Calculated properties

Si dangling bond back-bonded to two Si and one O near the SiO2/Si(001) interface (1.2 Å into the Si from interface 1, total charge -1, reaction: Si-H → H in one of that atom's back bonds) was studied in HISS + transition-state theory with a kT/h prefactor (remark: one path at one site in one model; a carrier stays in the bands, so the reacting atoms have another charge; the same calculation in HSE06 missed its lab check), where its log10 of the zero-point-corrected forward rate per second (at 125 °C) equals -15.1 and its log10 of the zero-point-corrected forward rate per second (at 400 °C) equals -3.4.
Within RPBE + transition-state theory with a kT/h prefactor, a C dangling bond (backed by three Si) near the interface of SiO2 on the polar faces of 4H-SiC (0.8 Å into the 4H-SiC from interface 2, the C face, (000-1), of 4H-SiC against SiO2, total charge 0, reaction: C• + H2O → C-OH + H) (remark: one path at one site in one model; not checked against measurements) is found to have a log10 of the zero-point-corrected forward rate per second (at 125 °C) of -12.0, a log10 of the zero-point-corrected forward rate per second (at 400 °C) of -1.6, a log10 of the zero-point-corrected reverse rate per second (at 125 °C) of 3.5 and a log10 of the zero-point-corrected reverse rate per second (at 400 °C) of 7.5.